Crystal & Symmetry & Method & G-modulus [GPa] & E [GPa] \\
\hline
CsCuHfS$_{3}$ (cesium copper hafnium sulfide) & P2$_{1}$/m & r²SCAN & 24 & 60 \\